DFT-PBEsol predicts that strontium gold arsenide (SrAuAs) (P-6m2) has a frequency of the lowest Γ-point optical mode (negative values denote imaginary frequencies) of 54.43 cm-1. DFT-PBEsol gives magnesium antimonide (MgSb2) (Immm) a frequency of the lowest Γ-point optical mode (negative values denote imaginary frequencies) of 18.31 cm-1.